Calculated properties

bare tungsten(110), bis(ethylcyclopentadienyl)ruthenium adsorbed on a full inhibitor layer of 3-hexyne (bound by hexyne → C6H9* + ½ H2; 3.4 per nm²), less one molecule per cell,, 1.48 nm² periodic slab model by transition-state theory on r²SCAN+rVV10 (remark: not checked against measurements; with estimated vibrations) => Arrhenius activation energy of molecular desorption (250 °C) 0.78 eV, log10 of the prefactor of molecular desorption in s⁻¹ (250 °C) 18.2, log10 of the rate constant of molecular desorption in s⁻¹ (150 °C) 8.9, log10 of the rate constant of molecular desorption in s⁻¹ (250 °C) 10.7, log10 of the rate constant of molecular desorption in s⁻¹ (350 °C) 11.9
bare ruthenium(0001), trihydrido(trimethylamine)aluminium adsorbed on a full inhibitor layer of aniline (bound by aniline → C6H6N* + ½ H2; 1.9 per nm²), 1.57 nm² periodic slab model by transition-state theory on rev-vdW-DF2//r²SCAN+rVV10 (remark: not checked against measurements; with estimated vibrations) => Arrhenius activation energy of molecular desorption (250 °C) 3.20 eV, log10 of the rate constant of molecular desorption in s⁻¹ (150 °C) -21.2, log10 of the rate constant of molecular desorption in s⁻¹ (250 °C) -13.9, log10 of the rate constant of molecular desorption in s⁻¹ (350 °C) -9.0
amorphous Si₃N₄ with 4.3×10¹⁴ cm⁻² NH₂ and 4.3×10¹⁴ cm⁻² NH, HCOOH adsorbed, 1.16 nm² periodic slab model by transition-state theory on HSE06-D3(BJ)//r²SCAN+rVV10 (remark: not checked against measurements; one patch of a glass that a learned potential made; the slab has a lower form) => Arrhenius activation energy of molecular desorption (250 °C) 0.97 eV, log10 of the rate constant of molecular desorption in s⁻¹ (150 °C) 5.9, log10 of the rate constant of molecular desorption in s⁻¹ (250 °C) 8.1, log10 of the rate constant of molecular desorption in s⁻¹ (350 °C) 9.6, log10 of the rate constant of molecular desorption in s⁻¹ (450 °C) 10.7
amorphous SiO₂ with 4.1 OH per 100 Å² of surface, bis(ethylcyclopentadienyl)ruthenium adsorbed on a full inhibitor layer of methanesulfonic acid (bound by MeSO3H + OH* → CH3SO3* + H2O; 3.4 per nm²), less one molecule per cell,, 1.45 nm² periodic slab model by transition-state theory on optB88-vdW//r²SCAN+rVV10 (remark: not checked against measurements; one patch of a glass that a learned potential made; the slab has a lower form; with estimated vibrations) => Arrhenius activation energy of molecular desorption (250 °C) 1.04 eV, log10 of the rate constant of molecular desorption in s⁻¹ (150 °C) 5.8, log10 of the rate constant of molecular desorption in s⁻¹ (250 °C) 8.2, log10 of the rate constant of molecular desorption in s⁻¹ (350 °C) 9.8
amorphous HfO₂ with 6.7 OH per 100 Å² of surface, HfCl4 adsorbed on a full inhibitor layer of acetic acid (bound by AcOH + OH* → C2H3O2* + H2O; 6.7 per nm²), less one molecule per cell,, 1.19 nm² periodic slab model by transition-state theory on r²SCAN+rVV10 (remark: not checked against measurements; one patch of a glass that a learned potential made; with estimated vibrations) => Arrhenius activation energy of molecular desorption (250 °C) 1.63 eV, log10 of the prefactor of molecular desorption in s⁻¹ (250 °C) 18.2, log10 of the rate constant of molecular desorption in s⁻¹ (150 °C) -1.2, log10 of the rate constant of molecular desorption in s⁻¹ (250 °C) 2.5, log10 of the rate constant of molecular desorption in s⁻¹ (350 °C) 5.0
bare Cu(111), MoOCl4 adsorbed, 0.88 nm² cell by transition-state theory on optB88-vdW//r²SCAN+rVV10 (remark: not checked against measurements) => Arrhenius activation energy of molecular desorption (250 °C) 2.15 eV, log10 of the rate constant of molecular desorption in s⁻¹ (150 °C) -8.6, log10 of the rate constant of molecular desorption in s⁻¹ (250 °C) -3.7, log10 of the rate constant of molecular desorption in s⁻¹ (350 °C) -0.4, log10 of the rate constant of molecular desorption in s⁻¹ (450 °C) 2.0
silicon (100)-(2×1) surface in which every dimer carries one NH₂ group and one hydrogen atom (NH₂ always on the same side of the row), aniline adsorbed, 1.18 nm² periodic slab model by transition-state theory on optB88-vdW//r²SCAN+rVV10 (remark: not checked against measurements) => Arrhenius activation energy of molecular desorption (250 °C) 0.65 eV, log10 of the rate constant of molecular desorption in s⁻¹ (150 °C) 9.1, log10 of the rate constant of molecular desorption in s⁻¹ (250 °C) 10.6, log10 of the rate constant of molecular desorption in s⁻¹ (350 °C) 11.6, log10 of the rate constant of molecular desorption in s⁻¹ (450 °C) 12.3
bare (100) face of TiN, tricarbonyl(trimethylenemethane)ruthenium adsorbed, 1.16 nm² periodic slab model by transition-state theory on rev-vdW-DF2//r²SCAN+rVV10 (remark: not checked against measurements) => Arrhenius activation energy of molecular desorption (250 °C) 0.98 eV, log10 of the rate constant of molecular desorption in s⁻¹ (150 °C) 7.6, log10 of the rate constant of molecular desorption in s⁻¹ (250 °C) 9.9, log10 of the rate constant of molecular desorption in s⁻¹ (350 °C) 11.4, log10 of the rate constant of molecular desorption in s⁻¹ (450 °C) 12.4
hydroxylated m-ZrO₂(-111) with 4.5 bridging OH/nm², bis(2,4-dimethylpentadienyl)ruthenium adsorbed, 1.33 nm² periodic slab model by transition-state theory on r²SCAN+rVV10 (remark: not checked against measurements) => Arrhenius activation energy of molecular desorption (250 °C) 1.00 eV, log10 of the prefactor of molecular desorption in s⁻¹ (250 °C) 17.6, log10 of the rate constant of molecular desorption in s⁻¹ (150 °C) 5.7, log10 of the rate constant of molecular desorption in s⁻¹ (250 °C) 8.0, log10 of the rate constant of molecular desorption in s⁻¹ (350 °C) 9.5, log10 of the rate constant of molecular desorption in s⁻¹ (450 °C) 10.6
amorphous Al₂O₃ with 7.2 OH per 100 Å² of surface, isopropoxodimethylaluminium adsorbed on a full inhibitor layer of acetylacetone (enol) (bound by Hacac + OH* → C5H7O2* + H2O; 3.6 per nm²), 1.11 nm² periodic slab model by transition-state theory on rev-vdW-DF2//r²SCAN+rVV10 (remark: not checked against measurements; one patch of a glass that a learned potential made; the slab has a lower form; with estimated vibrations) => Arrhenius activation energy of molecular desorption (250 °C) 1.39 eV, log10 of the rate constant of molecular desorption in s⁻¹ (150 °C) 4.9, log10 of the rate constant of molecular desorption in s⁻¹ (250 °C) 8.1, log10 of the rate constant of molecular desorption in s⁻¹ (350 °C) 10.2
amorphous TiO₂ with 4.1 OH per 100 Å² of surface, 3-hexyne adsorbed, 1.46 nm² periodic slab model by transition-state theory on rev-vdW-DF2//r²SCAN+rVV10 (remark: not checked against measurements; one patch of a glass that a learned potential made) => Arrhenius activation energy of molecular desorption (250 °C) 0.72 eV, log10 of the rate constant of molecular desorption in s⁻¹ (150 °C) 8.3, log10 of the rate constant of molecular desorption in s⁻¹ (250 °C) 10.0, log10 of the rate constant of molecular desorption in s⁻¹ (350 °C) 11.1, log10 of the rate constant of molecular desorption in s⁻¹ (450 °C) 11.9
bare molybdenum(110), HCOOH adsorbed, 1.12 nm² periodic slab model by transition-state theory on r²SCAN+rVV10 => Arrhenius activation energy of molecular desorption (250 °C) 1.89 eV, log10 of the prefactor of molecular desorption in s⁻¹ (250 °C) 18.1, log10 of the rate constant of molecular desorption in s⁻¹ (150 °C) -4.4, log10 of the rate constant of molecular desorption in s⁻¹ (250 °C) -0.1, log10 of the rate constant of molecular desorption in s⁻¹ (350 °C) 2.8, log10 of the rate constant of molecular desorption in s⁻¹ (450 °C) 4.9